DFT results

Task: estimate the DFT-PBE result for ScGaN2 (P3m1, no. 156).
Answer: calculated density 4.490 g/cm3, avg. NN distance r_NN 2.007 Å, lattice parameter a 3.390 Å, cell length c 5.303 Å and average first-shell bond length around the Ga site 1.968 Å

Task: estimate the DFT-r2SCAN result for LiBiTeO6 (Imma, no. 74).
Answer: calculated density 5.260 g/cm3, avg. NN distance r_NN 2.008 Å, lattice parameter a 7.280 Å, lattice parameter b 7.340 Å, cell length c 10.39 Å and average nearest-neighbor distance at the 6-coordinate Te site 1.914 Å

Q: What does DFT-PBEsol give for TiSi2O6 (C222)?
A: The calculated density is 2.353 g/cm3, the avg. NN distance r_NN is 1.641 Å, the lattice parameter a is 5.150 Å, the lattice parameter b is 9.424 Å, the cell length c is 5.818 Å and the average nearest-neighbor distance at the 4-coordinate Ti site is 1.799 Å.

Task: estimate the DFT-PBEsol result for Sc2InGaO6 (R-3, no. 148) (R-3 order with 100% unlike pairs).
Answer: calculated density 5.396 g/cm3, avg. NN distance r_NN 2.021 Å, lattice parameter a 5.298 Å and cell length c 28.13 Å

Task: estimate the DFT-PBEsol result for Cs2LiGaI6 (P4/mmm).
Answer: calculated density 4.777 g/cm3, avg. NN distance r_NN 3.032 Å, lattice parameter a 5.750 Å, cell length c 11.61 Å and average first-shell bond length around the I site 2.836 Å

Task: estimate the DFT-PBEsol result for PbSbO3 (Fm-3m).
Answer: calculated density 8.580 g/cm3, avg. NN distance r_NN 2.212 Å, lattice parameter a 8.357 Å and average nearest-neighbor distance at the 6-coordinate Sb site 2.089 Å

Q: What does DFT-PBE give for MgCdAl4O8 (F-43m, no. 216)?
A: The calculated density is 4.277 g/cm3, the avg. NN distance r_NN is 1.960 Å, the lattice parameter a is 8.333 Å and the average nearest-neighbor distance at the 4-coordinate Mg site is 2.009 Å.

Q: What does DFT-PBE give for Ti2Ni2GaP (R3m, no. 160)?
A: The calculated density is 5.953 g/cm3, the avg. NN distance r_NN is 2.386 Å, the lattice parameter a is 3.953 Å, the cell length c is 19.41 Å and the average nearest-neighbor distance at the 10-coordinate Ga site is 2.655 Å.